PET-OMat-S (machine-learned potential) predicts that Ag2Cu5 in I4/mmm has a formation energy of 0.05 eV per atom.

DFT (r2SCAN) predicts that NiAuSnSb in P3m1 has a formation energy of -0.18 eV per atom.

DFT (r2SCAN) predicts that Ca2CdPSb in Cmc2_1 has a formation energy of -1.01 eV per atom.

r2SCAN+SOC predicts that TlCdInBr6 in P312 (remark: doubtful: it includes the strain energy of another functional's geometry) has a formation energy of -1.12 eV per atom.